Computed values

Al(110) grown on GeSe(100), fit 2 was studied in r²SCAN+rVV10, where its shortest distance across equals 2.55 Å and its interface dipole equals -0.377 eV.

Within r²SCAN+rVV10, NaCl(110) grown on YScO$_{3}$(100) is found to have a work of separation of 0.924 J/m², a shortest distance across of 2.18 Å and an interface dipole of -0.769 eV.

Fm-3m Mg2Ge(111) on P4mm BaTiO3(210) was studied in r²SCAN+rVV10, where its work of separation equals 1.24 J/m², its shortest distance across equals 2.00 Å and its interface dipole equals 0.301 eV.

Within r²SCAN, LaAu$_{4}$In$_{2}$ [I4/mmm, tetragonal] is found to have a bulk modulus of 103 GPa.

the SrSb$_{2}$O$_{6}$(10$\bar{1}$2)/SrO(100) interface was studied in r²SCAN+rVV10 with HSE06 band edges, where its valence offset (film less substrate) equals -1.81 eV and its conduction offset (film less substrate) equals -1.73 eV.

Within r²SCAN+rVV10, Y$_{3}$Ge$_{4}$(001) grown on TiW(110) [bcc (110)] is found to have a work of separation of 2.96 J/m², a shortest distance across of 2.44 Å and a contact potential of -0.228 eV.

Mg(0001) grown on YInO$_{3}$(11$\bar{2}$0) was studied in r²SCAN+rVV10, where its shortest distance across equals 1.93 Å and its interface dipole equals 0.655 eV.

P21212 Pd7Se4(010) on P-3m1 TiS2(0001) was studied in r²SCAN+rVV10 with HSE06 band edges (remark: this method failed a lab check: a barrier's change between two metals on one substrate), where its electron barrier equals 0.282 eV and its hole barrier equals 0.333 eV.

Hf$_{3}$AlN(001) grown on Nb$_{4}$O$_{5}$(201) was studied in r²SCAN+rVV10, where its work of separation equals 3.13 J/m², its shortest distance across equals 1.82 Å and its contact potential equals 0.358 eV.

Within r²SCAN, the (11-26) surface of SrGa2As2O7 [R32] (remark: perhaps lowered by a distortion) is found to have a surface energy of 0.82 J/m².

Cu$_{3}$Al(021) grown on SrIn$_{2}$P$_{2}$(0001) was studied in r²SCAN+rVV10 (remark: this method failed a lab check: work of separation), where its work of separation equals 2.02 J/m².

Within r²SCAN+rVV10, Ag(111) grown on Mg$_{2}$GeO$_{4}$(111) (remark: this method failed a lab check: work of separation) is found to have a work of separation of 1.47 J/m².

Within r²SCAN+rVV10, FePt(100) grown on hexagonal BN(0001) is found to have a shortest distance across of 2.54 Å and an interface dipole of 1.58 eV.

Within r²SCAN+rVV10 with HSE06 band edges, Pd(111) on YAlO3(100) (orthorhombic perovskite structure) is found to have an electron barrier of 3.87 eV.

Within r²SCAN with HSE06 band edges, a TiSi/InGaAs$_{2}$(110) stack (remark: this method failed a lab check: a barrier's change between two contacts on one III–V crystal; this method failed a lab check: a barrier's change between two nitrides or other such compounds on Si or Ge) is found to have an electron barrier of -0.0641 eV and a hole barrier of 0.583 eV.

P21/c La2Si2O7(001) on P-3m1 CaZn2P2(0001) was studied in r²SCAN+rVV10, where its work of separation equals 0.794 J/m², its shortest distance across equals 1.98 Å and its interface dipole equals -1.08 eV.